r2SCAN predicts that the v_O–In_Hf pair in monoclinic hafnia (O site (3 × Hf, 2.04–2.14 Å), q = -1) has an average net Bader charge of 2 hafnium atoms at a distance of 4.0 Å from the defect centre of 2.64 e, a Q_Hf (Bader, single atom at r = 4.1 Å from the defect centre) of 2.64 e and a Q_Hf (Bader, single atom at r = 4.7 Å from the defect centre) of 2.66 e.